Compound	Symmetry	Case	Method	Remark	Result
amorphous In-Zn oxide (In:Zn = 5:1)	-	In atom (bonded to 5 O; 2.93 Å from the defect) at an O vacancy holding one H (charge +1; as H on metal; the missing O was bonded to 4 In; nearest metals In at 2.0 Å, In at 2.4 Å, In at 2.4 Å, In at 2.9 Å and In at 3.4 Å)	r2SCAN	not checked against measurements; a learned potential made the glass; without the cell's charged background, about 0.2 eV higher per unit of positive charge; with the core hole its sign may differ	initial-state ΔBE(In 1s) vs. the In mean in the defect-free film 0.47 eV; initial-state ΔBE(In 1s) vs. the same atom without the defect 0.45 eV
adsorbate-free bixbyite-structure In2O3(111)	-	band of the antisymmetric Mo-O stretch of O bonded to In and Mo (2 modes per cell) at the reacting site after the step MoO2Cl2 → MoO2Cl* + Cl*, in-plane cell area of 1.8 nm²	PBEsol	other bonds also changed, which the equation doesn't show; the product may have lower forms	d_avg of the bonds involved in the stretching mode 1.740 Å
tungsten (W)	Im-3m	randomly distributed Mo_W substitutional defects, c = 12.0/100 per lattice site	r2SCAN on PBEsol geometries	-	N(EF) 0.42 states/(eV atom)
wurtzite AlN with Si on 6.25% of the cation sites and compensating vacancies on 2.08% of the cation sites	-	(0001) film at +2% biaxial strain, one quasi-random Al44Si3N48 cell, lowest unconstrained path found for polarization reversal in 48 formula units	PBEsol	not checked against measurements	energy barrier to polarisation reversal, ΔEb 63.0 meV per formula unit